DFT results

Q: What does rev-vdW-DF2 give for N2H4(ads) on PhEt/Mo(321) (PhEt coverage 1.2 nm⁻²) (1.67 nm² cell, PhEt: ethylbenzene)?
A: The adsorbate net charge from Bader charge analysis is 0.01 e, the work-function difference between the surface with and without the adsorbate is -0.41 eV and the highest harmonic vibrational frequency of the adsorbate is 3397 1/cm.